{"compound": "Au2AgAlTe4", "space_group": "I-42m, #121", "system": "Va_{Ag}×, 32-site supercell, all Δμ = 0 relative to the elemental phases", "method": "PBEsol", "formation energy [eV]": 0.62}
{"compound": "NbPt", "space_group": "Pmma", "method": "PET-OMat-S (machine-learned potential)", "volume per atom [Å3/atom]": 16.6}
{"compound": "TaW7", "space_group": "R-3m, #166", "system": "Va_{W}× (site 3 of 3), 32-atom simulation cell, W-rich chemical potentials", "method": "PET-OMat-S (machine-learned potential)", "formation energy [eV]": 3.85}
{"compound": "SnGe3", "space_group": "Imm2, #44", "system": "(110) facet, 11.9 Å thick hydrogen-passivated film", "method": "LDA", "electron affinity [eV]": 3.48}